First-principles data

compound	space group	theory	result
Sc(OCN)(OH)2	Ima2	HSE	calculated smallest direct gap 5.22 eV; ρ 1.89 g cm⁻³; decomposition energy ΔE_d (compound minus competing phases) 168 meV/atom
Zn2TeS	Cm	HSE	calculated smallest direct gap 2.11 eV